wurtzite CdSe by GGA-PBE → hole eff. mass (directional harmonic avg.) 0.178 m_0; vs experiment: hole mass 0.6 m_e (density-of-states)